In experiments on Al0.5In0.5N (alloy, wurtzite, P63mc), the optical gap is 2.56 eV (film, sputtered on sapphire, degenerate n-type 10^20-10^21 cm-3, Burstein-Moss shifted). DFT-PBEsol predicts that InAlN₂ (space group No. 160) (+0.5% biaxial strain parallel to (0001)) has a calculated lowest direct bandgap of 0.811 eV.

DFT (r2SCAN) gives TaNbMo₂ (space group No. 225) an average volume per atom of 16.7 Å^3/atom.

DFT-PBE predicts that GaAl₂SbAs₂ (space group No. 119) has a m_e* of 0.06 m0.

DFT-PBEsol predicts that Ti2AlC MAX phase (space group P63/mmc) has a formation energy from the elements of -0.77 eV/atom.

DFT-PBEsol predicts that ZrTi₃C₄ (space group No. 221) has a formation energy from the elements of -0.84 eV/atom.

PBE+D3(BJ) gives AuAlGa (space group No. 216) ((1,1) superlattice) a N(E) within ~0.4 eV of E_F of 0.292 states/eV per atom, a direction-averaged Drude plasma frequency of 7.832 eV and a (ρλ)_avg over directions of 10.05 10⁻¹⁶ Ω m².

PET-MAD-S 1.6 (machine-learned potential) predicts that Sr₂ZnP₂ (space group No. 139) has an average volume per atom of 29.5 Å^3/atom.

PBEsol on HSE06 bands + spin-orbit coupling predicts that In2AlN3 (space group P3m1) has a one-third of the trace of the electron mobility tensor at room temperature of 1607 cm²/(V s), an ab-plane electron mobility μ_e at room temperature of 1546 cm²/(V s), a μ_n (∥ c, T = 300 K) of 1729 cm²/(V s), a direction-averaged hole drift mobility at room temperature of 53.53 cm²/(V s), a basal-plane hole mobility at room temperature of 72.79 cm²/(V s) and a hole mobility parallel to c at room temperature of 15.01 cm²/(V s).